Computed values

Crystal  Symmetry  Case  Method  Remark  Result
MgAl2O4 spinel  Fd-3m  Cu substituting for Mg, 1 in 8  HSE06  doubtful  theoretical largest energy gap near the Fermi level 3.293 eV
CsLiCdO2  P-1  -  SevenNet-l3i5 (machine-learned potential)  -  ΔE_f -1.31 eV atom⁻¹
Cr₃Mo₄  #139  W_Cr defect (8-fold site), 1 of 15 replaced  r2SCAN  -  average DOS within approximately ±0.4 eV of the Fermi level 0.717 states/eV per atom
AsP₃  #8  Sb_As defect, 1 of 12 replaced  optB86b-vdW  doubtful: it includes the strain energy of another functional's geometry  substitution energy E_sub 0.27 eV
TeSe₂  -  S_Se defect in a sheet, 1 of 24 replaced  HISS  -  conduction band minimum below the vacuum level 3.55 eV
Cu₂SrAs₂  -  (100)-cut slab, ca. 11 Å thick, in the ordered crystal's own setting  HISS  -  average DOS within approximately ±0.2 eV of the Fermi level 0.250 states/eV per atom
ZnAg₅Mg₄  -  (110)-cut slab, approx. thickness 9 Å, Al instead of the outermost Mg  HSE12s  -  theoretical bandgap energy 0.00 eV
SnCd₂SiAs₄  #82  -  HSE06  -  ΔE_f -0.21 eV atom⁻¹